DFT results

W (wolfram) in Pm-3n, F interstitial defect, energetically preferred site, F with 5 neighboring W by r²SCAN -> minimum F-W distance 2.08 Å, shortest distance from F to any W site of the undistorted host lattice 1.79 Å